DFT results

| Compound | Space group | System | Theory | Lattice contribution to the thermal conductivity along a within one grain of size 100 nm [W/m·K] | Lattice thermal conductivity κ_L of an individual 100 nm crystallite along the b axis [W/m·K] | Lattice thermal conductivity κ_L of an individual 100 nm crystallite along the c axis [W/m·K] |
|---|---|---|---|---|---|---|
| ZnSiAsP | Cc, #9 | at T = 600 K | r2SCAN meta-GGA | 4.5 | 4.2 | 4.5 |